amorphous SiO2 with a methylated surface, used as a model of SiOCH, having 2.8 Si-CH3 and 1.4 OH per square nanometer, reaction Ru(tmm)(CO)3 → Ru(tmm)(CO)2* + CO (Ru(tmm)(CO)3 = tricarbonyl(trimethylenemethane)ruthenium), 1.45 nm² cell, gas at 10 Pa by transition-state theory on optB88-vdW//r²SCAN+rVV10 (remark: r2SCAN+rVV10 missed its lab check on sticking probabilities; one patch of a glass that a learned potential made; the slab may have a lower form; with estimated vibrations) => log10 of the site-normalised net rate (s⁻¹) at 150 °C, parallel reactions not considered -12.6, log10 of the site-normalised net rate (s⁻¹) at 250 °C, parallel reactions not considered -10.3, log10 of the site-normalised net rate (s⁻¹) at 350 °C, parallel reactions not considered -8.7, log10 of the site-normalised net rate (s⁻¹) at 450 °C, parallel reactions not considered -7.6
amorphous Si3N4 with 4.3 NH2 and 4.3 NH per nm², reaction [C2H3O2]* + MoO2(acac)2 → acac* + [C2H3O2]MoO2(acac) (MoO2(acac)2 = bis(acetylacetonato)dioxomolybdenum) at a full inhibitor layer of acetic acid (bound by AcOH + NH2* → C2H3O2* + NH3; 4.3 per nm²), less one molecule per cell,, 1.16 nm² cell, gas at 10 Pa by transition-state theory on rev-vdW-DF2//r²SCAN+rVV10 (remark: not checked against measurements; a higher saddle may lie on the way; a structure isn't fully relaxed; crowded by its periodic images; from a constrained structure, not a true saddle; its edge-sharing tetrahedra may be unusually reactive; one patch of a glass that a learned potential made; the slab has a lower form; with estimated vibrations) => log10 of the site-normalised net rate (s⁻¹) at 150 °C, parallel reactions not considered -33.6, log10 of the site-normalised net rate (s⁻¹) at 250 °C, parallel reactions not considered -27.9, log10 of the site-normalised net rate (s⁻¹) at 350 °C, parallel reactions not considered -24.1
OH-terminated wz-CoO(0001), 5.7 bridge-bonded OH per nm², a model for cobalt's native oxide, reaction Ru(EtCp)2 → C14H17Ru* + H* (by C-H scission, and then H2O leaves to the gas; Ru(EtCp)2 = bis(ethylcyclopentadienyl)ruthenium) at a full inhibitor layer of aniline (bound by aniline + OH* → C6H6N* + H2O; 3.6 per nm²), less one molecule per cell,, 1.40 nm² cell, gas at 10 Pa by transition-state theory on optB88-vdW//r²SCAN+rVV10 (remark: not checked against measurements; an unconfirmed saddle; other bonds change too; the reference layer relaxed to a lower form; this method nearly closes the oxide's gap; with estimated vibrations) => log10 of the site-normalised net rate (s⁻¹) at 150 °C, parallel reactions not considered -15.2, log10 of the site-normalised net rate (s⁻¹) at 250 °C, parallel reactions not considered -10.9, log10 of the site-normalised net rate (s⁻¹) at 350 °C, parallel reactions not considered -8.7
bare (110) face of molybdenum, reaction Mo(MeCp)(CO)2(NO) → O* + C8H7MoNO2* (Mo(MeCp)(CO)2(NO) = dicarbonyl(methylcyclopentadienyl)(nitrosyl)molybdenum) at a full inhibitor layer of acetic acid (bound by AcOH → C2H3O* + O* + ½ H2; 3.9 per nm²), less one molecule per cell,, 1.54 nm² cell, gas at 10 Pa by transition-state theory on r²SCAN+rVV10 (remark: not checked against measurements; an unconfirmed saddle; with estimated vibrations) => log10 of the site-normalised net rate (s⁻¹) at 150 °C, parallel reactions not considered 4.2, log10 of the site-normalised net rate (s⁻¹) at 250 °C, parallel reactions not considered 4.2, log10 of the site-normalised net rate (s⁻¹) at 350 °C, parallel reactions not considered 4.1
amorphous Al2O3 with 7.2 OH per nm², reaction O-[C3H9Si]* + MoOCl4 → O-MoOCl3* + [C3H9Si]Cl at a full inhibitor layer of (dimethylamino)trimethylsilane (bound by SiMe3(NMe2) + H* → SiC3H9* + C2H7N; 2.7 per nm²), less one molecule per cell,, 1.11 nm² cell, gas at 10 Pa by transition-state theory on HSE06-D3(BJ)//r²SCAN+rVV10 (remark: not checked against measurements; one patch of a glass that a learned potential made; the slab has a lower form; with estimated vibrations) => log10 of the site-normalised net rate (s⁻¹) at 250 °C, parallel reactions not considered -1.9, log10 of the site-normalised net rate (s⁻¹) at 400 °C, parallel reactions not considered -1.6, log10 of the site-normalised net rate (s⁻¹) at 550 °C, parallel reactions not considered -1.4
bare W(110), reaction Hf(NMe2)4 → Hf(NMe2)3* + NMe2* (Hf(NMe2)4 = tetrakis(dimethylamido)hafnium) at a full inhibitor layer of butanal (bound by butanal → C4H7O* + ½ H2; 4.0 per nm²), 1.48 nm² cell, gas at 10 Pa by transition-state theory on optB88-vdW//r²SCAN+rVV10 (remark: not checked against measurements; a higher saddle may lie on the way; the inhibitors move aside, over an unknown barrier; with estimated vibrations) => log10 of the site-normalised net rate (s⁻¹) at 150 °C, parallel reactions not considered -37.9, log10 of the site-normalised net rate (s⁻¹) at 250 °C, parallel reactions not considered -32.0, log10 of the site-normalised net rate (s⁻¹) at 350 °C, parallel reactions not considered -28.0
bare (100) face of TiN, reaction SiMe3(OMe) → C4H11OSi* + H* (by C-H scission, on the surface's metal atoms; SiMe3(OMe) = methoxytrimethylsilane), 1.16 nm² cell, gas at 10 Pa by transition-state theory on r²SCAN+rVV10 (remark: this method missed its lab check on sticking probabilities; assumes that the H is carried off; with estimated vibrations) => log10 of the site-normalised net rate (s⁻¹) at 150 °C, parallel reactions not considered -7.2, log10 of the site-normalised net rate (s⁻¹) at 250 °C, parallel reactions not considered -6.2, log10 of the site-normalised net rate (s⁻¹) at 350 °C, parallel reactions not considered -5.5, log10 of the site-normalised net rate (s⁻¹) at 450 °C, parallel reactions not considered -4.9
a-HfO2 slab with 6.7 surface OH per nm², reaction [C6H6N]* + MoCl5 → Cl* + [C6H6N]MoCl4 at a full inhibitor layer of aniline (bound by aniline + OH* → C6H6N* + H2O; 4.2 per nm²), less one molecule per cell,, 1.19 nm² cell, gas at 10 Pa by transition-state theory on rev-vdW-DF2//r²SCAN+rVV10 (remark: not checked against measurements; in the adsorbed product the ligand only bridges to the surface; one patch of a glass that a learned potential made; with estimated vibrations) => log10 of the site-normalised net rate (s⁻¹) at 250 °C, parallel reactions not considered 1.7, log10 of the site-normalised net rate (s⁻¹) at 400 °C, parallel reactions not considered 1.0, log10 of the site-normalised net rate (s⁻¹) at 550 °C, parallel reactions not considered 0.6